At the DD-RSH-CAM level, Ti at an interstitial site (Ti_i) in ordered Hf0.5Zr0.5O2 (P-1) (ordered alloy) shows a nearest-neighbour Ti–O distance, charge state -2 of 2.04 Å.